Computed values

At the PBEsol level, a Mo dopant on a Nb site in intermetallic TiTa₆Nb₂ [P3̄m1, #164] (site fraction 1/8) shows a ΔE_sub of -0.3 eV.
At the HSE06 level, a neutral vacant Pd site (next to 2 Cu, 6 In and 6 Pd) in intermetallic Pd₆CuIn₅ [C2/m, #12] (24-atom host supercell, chemical potentials taken from the elemental phases) (remark: doubtful: it includes the strain energy of another functional's geometry) shows an energy of formation of 1.2 eV.
According to PBEsol, Pd substituting for Rh (next to 11 Nb and 3 Rh) in Nb13Rh3 [Amm2] (1 in 6) has a DOS within ~0.4 eV of E_F of 0.842 states/eV per atom.
According to PBEsol, the (110) facet of intermetallic V₃Fe₂ [P4/mmm, #123] (8.1 Å thick film) has a DOS within ~0.2 eV of E_F of 1.061 states/eV per atom and a degree of spin polarisation around E_F of 0.18 %.